Formula; Symmetry; System; Functional; Density of states within about 0.4 eV of the Fermi level [states/eV per atom]; Energy relative to the ferromagnetic start [meV per Mn atom]
LaMn2Ge2; I4/mmm; no spin; PBEsol; 1.421; 300.7